{"formula": "(2×1)-reconstructed Si0.5Ge0.5(100) with each dimer atom capped by one Cl", "case": "reaction Cl* + B2H6 → H* + B2H5Cl, 1.22 nm² periodic slab model", "xc": "optB88-vdW//r2SCAN+rVV10", "remark": "r2SCAN+rVV10 missed its lab check on barriers; a lower path may exist; one random arrangement of the alloy", "reaction barrier from the adsorbed state [eV]": 1.70, "transition-state energy relative to the separated reactants [eV]": 1.45}
{"formula": "first intermediate in the aqueous cleavage of the B-O bond of B(OH)2-OSi(OH)3 (a cluster model of borosilicate glass) by HF2⁻ with NH4⁺", "case": "3 further explicit waters, etchant at 1 mol/L, its parts already together, associative path; at this point: adduct", "xc": "ωB97M-V/SMD//B3LYP-D4", "B(central)–O(leaving) Wiberg index": 0.79, "IAO charge on the central B atom [e]": 0.93, "q_IAO(leaving O) [e]": -0.91, "B-F Wiberg bond order (new bond)": 0.66}
{"formula": "bare TiN(100) surface", "case": "reaction EtOH → OEt* + H* (by O-H scission, with the H going to the surface's N; EtOH = ethanol), A = 1.16 nm², P = 10 Pa", "xc": "transition-state theory on r2SCAN+rVV10", "remark": "this method missed its lab check on sticking probabilities; the product can fall back, so it assumes a further step that takes 1 s", "log₁₀ of the net reaction rate per surface site (s⁻¹) at 150 °C, side reactions ignored": -2.5, "log₁₀ of the net reaction rate per surface site (s⁻¹) at 250 °C, side reactions ignored": -4.4, "log₁₀ of the net reaction rate per surface site (s⁻¹) at 350 °C, side reactions ignored": -5.7, "log₁₀ of the net reaction rate per surface site (s⁻¹) at 450 °C, side reactions ignored": -6.6}
{"formula": "substrate-free HfO2 film with a thickness of 8 cation layers, cut parallel to the (110) plane of the polar Pca21 crystal", "case": "P ∥ c, 1 × (O → NH) per face, 36 Å² cell", "xc": "r2SCAN+rVV10", "remark": "not checked against measurements", "surface energy per unit area (mean of both faces, relative to the crystal and free NH3 and H2O at 0 K) [J m⁻²]": 2.56, "relative energy (references: monoclinic P21/c bulk, free NH3 and free H2O, 0 K) [meV per cation]": 774.2, "E_rel of the parent crystal (reference: bulk monoclinic P21/c) [meV per cation]": 44.8, "substitution energy relative to the clean slab, per O replaced by NH, with NH3 as reactant and H2O as by-product (negative if exothermic) [eV]": 1.114}
{"formula": "substitutional fluorine impurity (F_O) in amorphous In-Ga-Zn-O of composition In:Ga:Zn = 2:1:2", "case": "Q = +1, fluoride ion, CN = 3, r(Zn–F) = 1.92 Å, r(In–F) = 2.26/2.39 Å", "xc": "r²SCAN", "remark": "a learned potential made the glass", "highest harmonic wavenumber of the defect with the host atoms frozen [1/cm]": 435, "q_Bader of that F [e]": -0.79}
{"formula": "underdense amorphous InGaZnO4 of density 4.75 g/cm³", "case": "Ga atom (bonded to 4 O at 1.81 to 1.92 Å), melt-quench model no. 4, without defects", "xc": "HSE06 on r2SCAN geometries", "remark": "such values missed their lab check; a learned potential made the glass", "gallium-71 quadrupolar coupling C_Q [MHz]": 33.4}
{"formula": "wurtzite Al0.75Sc0.25N with La on 8.33% of the cation sites", "case": "(0001) film at 0% biaxial strain, one quasi-random Al32Sc12La4N48 cell", "xc": "DFT-LDA", "remark": "the same calculation in r2SCAN+rVV10 missed its lab check", "kt2 (electromechanical coupling) [%]": 17.5}
{"formula": "amorphous mixed oxide of indium, gallium and zinc in the atomic proportions 3:1:2", "case": "Ga atom (bonded to 4 O; 2.71 Å from the defect) at interstitial H (charge -1; as a hydroxyl; nearest metals In at 2.6 Å, In at 2.6 Å, Ga at 2.7 Å, Zn at 2.8 Å and In at 3.1 Å)", "xc": "r²SCAN", "remark": "not checked against measurements; a learned potential made the glass; it may ionize in a larger cell; metals trap two of the electrons, and in HSE06 such forms are almost never as stable as charge +1; without the cell's charged background, about 0.2 eV higher per unit of positive charge; with the core hole its sign may differ", "initial-state contribution to the Ga 1s binding energy shift from the average over Ga atoms in the defect-free film [eV]": 0.24, "Ga 1s binding energy shift without final-state effects, relative to the same atom in the absence of the defect [eV]": -0.08}
{"formula": "(111)-oriented bixbyite In2O3 with a clean surface", "case": "ligand transfer O* + SF4 → O-SF3* + F*, which hands F to a top In atom (originally bonded to 5 O), in-plane supercell area: 1.78 nm2", "xc": "r2SCAN+rVV10", "remark": "other bonds change too; the ligand ends on another atom", "F-In distance in the product between the atoms that were meant to bond [Å]": 3.81, "new sulfur–oxygen bond length in the product [angstrom]": 1.49}
{"formula": "clean monoclinic ZrO2(-111) surface", "case": "N atom (in C9H24HfN3; bonded to 2 C and Hf, and to Zr of the surface; one of 2 alike) of the adsorbed product of the step Hf(NEtMe)4 → Hf(NEtMe)3* + NEtMe*, areal coverage of 0.75 per square nanometer", "xc": "r2SCAN on r2SCAN+rVV10 geometries", "remark": "the product may have lower forms", "atoms-in-molecules (AIM) charge on N in the ground state [e]": -1.33, "Bader charge on N in the core-hole state, including the charge of the hole [e]": -1.23, "Bader electrons gained by the adsorbate upon core-hole creation (overestimates the charge transfer)": 0.24, "CLS_max − CLS_min for N 1s over like atoms (initial state) [eV]": 0.30}
{"formula": "peroxide O-O dimer (self-trapped holes, defect charge +2) in amorphous Ga-Zn-O (1:2 Ga:Zn)", "case": "localized within a few Å of an O site at the valence band maximum, originally coordinated by three Zn at 1.86, 1.87 and 1.87 Å", "xc": "DD-PBE0", "remark": "a learned potential made the glass; not checked against measurements, and a related check on crystals missed; one site in one model", "transition level ε(2+/0) measured down from the CBM [eV]": 2.97, "transition level ε(2+/0) measured from the VBM [eV]": 0.81}
{"formula": "a-C:H (36 at.% H, C96H54)", "case": "one N2 molecule, at the bottleneck of one simulation cell, centered 1.81 Å from the nearest atom of the unperturbed glass, shortest guest–host contact N···H 1.89 Å", "xc": "transition-state theory on r2SCAN+rVV10", "remark": "not checked against measurements; the glass is a bond-switching model; for the intact gas, which may also react with the glass; uncertain by an order of magnitude or more; a real film may be far more permeable", "log₁₀[P/(mol m⁻¹ s⁻¹ Pa⁻¹)] (that cell, dilute gas, 25 °C)": -36.4, "log₁₀[P/(mol m⁻¹ s⁻¹ Pa⁻¹)] (that cell, dilute gas, 200 °C)": -28.5, "log₁₀[P/(mol m⁻¹ s⁻¹ Pa⁻¹)] (that cell, dilute gas, 400 °C)": -24.4}
{"formula": "polar orthorhombic (Pca21) ZrO2 with Ba on 6.25% of the cation sites and compensating vacancies on 3.12% of the O sites", "case": "stress-free, one quasi-random Zr30Ba2O62 cell", "xc": "r2SCAN+rVV10", "remark": "not checked against measurements", "mean optical dielectric constant": 4.98}
{"formula": "interstitial H in amorphous In-Ga oxide (In:Ga = 1:5)", "case": "mean over samples", "xc": "HSE06 (relaxed in HSE06)", "remark": "a learned potential made the glass; the activation energy is too high, to judge by measurements", "long-range migration barrier from the lowest-energy site, charge state +1 [eV]": 1.47}
{"formula": "rutile-structured TiO2 with Ti-site Sn substitution (1 in 8 f.u.)", "case": "(101) epi layer, fully strained to IrO2, sp. gr. P-1", "xc": "GGA-PBEsol", "remark": "not checked against measurements; for one orientation of the dopants", "strain energy E_strain relative to the zero-stress cell [meV per formula unit]": 23.1, "⟨σ∥⟩ (tension positive) [GPa]": -5.9, "εin-plane imposed through the basal lattice constant (tensile strain positive) [%]": -3.25, "in-plane strain imposed via lattice parameter c (positive = tensile) [%]": 6.07}
{"formula": "clean, distorted cubic TaN(100) surface", "case": "surface Ta atom (bonded to H and 5 N, and to B of the adsorbate; 0.6 Å below the adsorbate-free surface's top heavy atom; one of 2 alike) beside reacted B2H6 (rearranged), areal coverage of 0.65 per square nanometer", "xc": "PBEsol ΔSCF on r2SCAN+rVV10 geometries", "remark": "its lab check passed, but had no case like this; the thin slab distorts; the surface is metastable, as it has a lower form; the slab is probably too thin, so it may be 0.4 eV off; its calibration, in a metal, may not carry over; other products may be lower", "Ta 4f7/2 BE (vs. EF, one-point calibration to experiment) [eV]": 23.60}
{"formula": "V_O near the a-HfO2/a-InGaZn4O7 interface", "case": "3-coordinated site (all Hf) in a-HfO2, 4.3 Å away from interface 1, EF at the top of the a-InGaZn4O7 valence band, μ set by molecular O2", "xc": "HISS", "remark": "one site in one model; not converged with the cell's size; a lower structure may be missing; not checked against measurements", "ΔEf, charge state +2 [eV]": -3.22}
{"formula": "LuAuSi", "sg": "No. 187", "case": "after r2SCAN structural relaxation", "xc": "r2SCAN + Boltzmann transport with a constant relaxation time", "remark": "this method missed its lab check on Hall coefficients for a constant mean free path; the mean Hall coefficient's sign depends on the scattering that is assumed", "ordinary RH at 295 K (H ∥ a, low-field limit, negative if electron-like) [×10⁻¹⁰ m³/C]": 32.7, "low-field ordinary Hall coeff. (295 K, B ∥ c, n-type negative) [×10⁻¹⁰ m³/C]": 93.9, "ordinary RH at 295 K (low-field limit, directional average, negative if electron-like) [×10⁻¹⁰ m³/C]": 53.1}
{"formula": "O_i in a-In-Ga-Zn-O (In:Ga:Zn = 5:1:6)", "case": "at a site where it rests at charge 0 as a peroxide ion, with O bonded to Zn at 2.00 Å, In at 2.18 Å, and O bonded to Zn at 2.05 Å, In at 2.20 Å, In at 2.34 Å", "xc": "HSE06 (relaxed in HSE06)", "remark": "a learned potential made the glass; not checked against measurements, and a related check on crystals missed; the RPA puts such levels lower in energy; one site in one model; includes a lasting rearrangement of the glass", "transition level ε(0/2-) measured down from the CBM [eV]": 0.95}
{"formula": "SiMe3(OMe) adsorbed on Ru(0001), with a quarter layer of O in hcp hollows (2×2)", "case": "coverage 0.99 per nm², intact", "xc": "r2SCAN+rVV10", "shortest bond length between an H atom of the adsorbate and an Ru atom of the surface [angstrom]": 2.08, "largest Δr(Si–O) upon adsorption [angstrom]": 0.028, "largest Δr(C–H) upon adsorption [angstrom]": 0.027, "largest Δr(C–O) upon adsorption [angstrom]": 0.018}
{"formula": "alpha-cristobalite SiO2 (101) surface, single silanol coverage 4.9 /nm²", "case": "reaction O-MoCl4* + H2S → O-MoCl3(SH)* + HCl (co-reactant's ligand exchange; following O-H* + MoCl5 → O-MoCl4* + HCl; the grafted Mo is bonded to one O of the surface), 1.63 nm² simulation cell", "xc": "transition-state theory on r2SCAN+rVV10", "remark": "this method missed its lab check on barriers; the products lie above the transition state", "log10 k (s⁻¹) for barrier crossing from the adsorbed state, 300 °C": 6.6, "log10 k (s⁻¹) for barrier crossing from the adsorbed state, 400 °C": 7.5}
{"formula": "clean (111) surface of copper", "case": "reaction [C5H7O2]* + Hf(NEtMe)4 → NEtMe* + [C5H7O2]Hf(NEtMe)3* (Hf(NEtMe)4 = tetrakis(ethylmethylamido)hafnium) at a full inhibitor layer of acetylacetone (enol) (bound by Hacac → C5H7O2* + ½ H2; 2.7 per nm²), less one molecule per cell,, A = 1.48 nm², P = 10 Pa", "xc": "transition-state theory on optB88-vdW//r2SCAN+rVV10", "remark": "not checked against measurements; a product has no bond to the surface, and might desorb; from a constrained structure, not a true saddle; with estimated vibrations", "common logarithm of the rate coefficient for the reverse process (per second) at 250 °C": 2.8}
{"formula": "MgZr2", "sg": "No. 166", "case": "after r2SCAN structural relaxation", "xc": "r2SCAN+SOC + Boltzmann transport with a constant relaxation time", "remark": "the same calculation in r2SCAN missed its lab check on Hall coefficients for a constant mean free path; the mean Hall coefficient's sign depends on the scattering that is assumed; so anisotropic that a polycrystal's value can lie far from the mean", "ordinary RH at 295 K (H ∥ a, low-field limit, negative if electron-like) [×10⁻¹⁰ m³/C]": -6.96, "low-field ordinary Hall coeff. (295 K, B ∥ c, n-type negative) [×10⁻¹⁰ m³/C]": -5.47, "ordinary RH at 295 K (low-field limit, directional average, negative if electron-like) [×10⁻¹⁰ m³/C]": -6.47}
{"formula": "pair of neutral Tc and I atoms in vacuum", "case": "most stable electronic state found within the spin-unrestricted approach", "xc": "scalar-relativistic Hartree-Fock", "remark": "unlike r2SCAN's", "net number of unpaired electrons at 1.3 Å": 4, "net number of unpaired electrons at 1.4 Å": 4, "net number of unpaired electrons at 1.5 Å": 4, "net number of unpaired electrons at 1.6 Å": 4, "net number of unpaired electrons at 2.2 Å": 6}
{"formula": "ruthenium aluminide", "sg": "No. 221", "case": "(5 5 -1) free surface, unreconstructed, vicinal to (110), most stable step-edge termination (PBEsol, mid-range chemical potentials), lowest-coordinated atom 7-fold Al, excess of 0.5 Al atoms per period relative to bulk plus terraces", "xc": "LDA on rescaled PBEsol geometries", "remark": "not checked against measurements", "surface energy per unit area (chemical potentials midway between the pure elements' limits) [J m⁻²]": 2.64}
{"formula": "AlF3 in amorphous form", "case": "reaction Al* + 3 F* + 3 Zn(C2H5)2(g) → Al vacancy + Al(C2H5)3(g) + 3 ZnF(C2H5)(g) at a top Al atom (originally bonded to 5 F), in-plane supercell area: 1.39 nm2", "xc": "rev-vdW-DF2//r2SCAN+rVV10", "remark": "r2SCAN+rVV10 missed its lab check on which materials etch; one site of one small amorphous model", "ΔE_rxn per atom removed (overall reaction) [eV]": 5.88}
{"formula": "NiAl", "sg": "Pm-3m", "case": "step along [1-10] on the (110) surface, unreconstructed, one layer high, from the vicinal (3 3 -1) surface with terraces 8.6 Å wide, second lowest-energy edge termination in PBEsol at midway chemical potentials, whose least coordinated atom is Ni with 7 neighbours, with 0.5 fewer Al atoms per period than the crystal and its terraces would have", "xc": "GGA-PBEsol", "drop in ledge energy per repeat length on geometry optimization [meV]": 240, "additional missing neighbours per period along the step compared with the terraces (within 2.98 Å)": 4, "period along the step edge [angstrom]": 4.05, "height difference between adjacent terraces [angstrom]": 2.02}
{"formula": "ordered Hf0.5Zr0.5O2", "sg": "No. 7", "case": "defect pair of H in an interstitial position and H in an interstitial position (H_i–H_i), polar orthorhombic phase, Hf and Zr in alternate (001) planes, charge 0, C1 symmetry, local vibrational mode: the 3rd highest of 4, mainly a rattling of the whole H2 molecule", "xc": "HSE06 at r2SCAN's lattice", "harmonic wavenumber ν̃ [1/cm]": 967}
{"formula": "the aqueous cleavage of the Si-O bond of Si(OH)F2-OH by OH⁻", "case": "3 further explicit waters, etchant at 1 mol/L, associative path", "xc": "ωB97M-V/SMD//B3LYP-D4", "remark": "this method missed its lab check", "electronic part (gas phase) of the Gibbs activation barrier at 25 °C [kJ/mol]": 77.2, "continuum solvation contribution to the Gibbs energy of activation at 25 °C [kJ/mol]": 3.5, "ΔZPVE term in ΔG‡ (25 °C) [kJ/mol]": -9.8, "ΔH‡_thermal (25 °C, excl. ZPE) [kJ/mol]": -2.7, "entropy term (-TΔS) of the free energy barrier at 25 °C [kJ/mol]": 5.5}
{"formula": "amorphous mixed oxide of indium, gallium and zinc in the atomic proportions 1:2:1", "case": "In atom (neighbours O at 2.14, 2.27, 2.28, 2.33 and 2.33 Å; H at 1.79 and 2.40 Å; nearest metal Ga at 3.05 Å; 1.79 Å from the defect) at an O vacancy holding two H (charge 0; as two H on metals; the missing O was bonded to 1 In, 2 Ga and 1 Zn; nearest metals Zn at 1.9 Å, Ga at 2.0 Å, In at 2.2 Å, Ga at 3.0 Å and Ga at 3.2 Å)", "xc": "LAK on r2SCAN geometries", "remark": "such values missed their lab check, which had only other elements; a learned potential made the glass; includes a lasting rearrangement of the glass", "QCC C_Q for In-115 [MHz]": -364, "electric field gradient asymmetry parameter": 0.61}
{"formula": "the gas-phase dissociative electron attachment e⁻ + Fe(CO)2(NO) → Fe(CO)2⁻ + NO", "xc": "PBE0-D3(BJ)//ωB97X-D3(BJ)", "remark": "not checked against measurements; a ground state's spin is unsure", "Eth (thermochemical, 0 K) [eV]": 1.20}
{"formula": "one boron atom introduced into the amorphous MoN structure", "case": "in one cell, at the highest saddle of the easiest endless path, with nearby atoms N 2.09, Mo 2.10, Mo 2.16, Mo 2.19, Mo 2.19, Mo 2.22 Å away, without zero-point energy", "xc": "PBEsol on rescaled r2SCAN geometries", "remark": "not checked against measurements; for H in metallic glasses such barriers are mostly above the measured ones; a learned potential made the glass", "activation energy of permeation (per atom, from α-rhombohedral B) [eV]": 1.39, "activation energy of the diffusion coefficient [eV]": 1.53}